## K2ZnP2O6 (P-421m)
r2SCAN results
ρ: 3.06 g/cm^3
energy above the lowest-energy combination of other phases: 69 meV per atom
energy of cohesion: 4.67 eV/atom

## MgIn2Se4 (I-4)
r²SCAN+rVV10 results
net magnetic moment μ: 0.0 μB per atom

## sodium aluminum tetrafluoride (No. 5)
r2SCAN results
enthalpy of formation: -3.6 eV/atom

## (001)-oriented Ca2AgGa surface (No. 38)
RPBE results
non-dissociative N2 adsorption energy with the RPBE functional: -0.15 eV